When NO* on Al-terminated Ni$_{2}$Al$_{3}$(10-11) is calculated with rev-vdW-DF2, the d$_{min}$(N–Al), adsorbate N to surface Al is 1.85 Å, the d$_{min}$(O–Al), adsorbate O to surface Al is 1.86 Å and the length of the N–O bond in the adsorbed state is 1.54 Å.